Calculations on cubic BaFeO3 in Pm-3m with r2SCAN meta-GGA (remark: without LO-TO splitting) yield a highest optical phonon frequency at Γ of 450 cm^-1.
Calculations on alpha-rubidium azide with HSE06 hybrid DFT yield a calculated direct band gap of 5.529 eV.
With GGA-PBEsol, we obtain for Mg2CdZnSe4 in I-42m a hole effective mass (harmonic mean over directions) of 0.334 m0, a polycrystalline shear modulus in the Voigt-Reuss-Hill approximation of 17.50 GPa, an E_VRH of 47.24 GPa, a c11 of 66.75 GPa and a c12 of 46.15 GPa.
Calculations on tetragonal Ca2Ir2ZnSi in P4mm with PET-MAD-S 1.6 (machine-learned potential) yield a polycrystalline shear modulus in the Voigt-Reuss-Hill approximation of 37.18 GPa, an E_VRH of 88.47 GPa, a c11 of 138.3 GPa, a c12 of 25.86 GPa, a c13 of 26.59 GPa and a c33 of 47.04 GPa.
With r2SCAN+D3(BJ), we obtain for TlInPBi in Cc a formation energy per atom of 0.02 eV/atom.
When ZnO (wurtzite, P63mc) is measured, the band gap is 3.2 eV. Calculations on graphitic zinc monoxide with HSE06 hybrid DFT yield a calculated energy gap of 2.64 eV.
In the lab, CuO (monoclinic, C2/c) shows a formation enthalpy of -157.3 kJ/mol. With SCAN+rVV10, we obtain for tetragonal CuO (copper monoxide) in P42/mmc a formation energy per atom of -0.79 eV/atom.
Calculations on tetragonal KCuH2 in I-42d with r2SCAN meta-GGA yield an atomic volume of 13.3 Å^3/atom.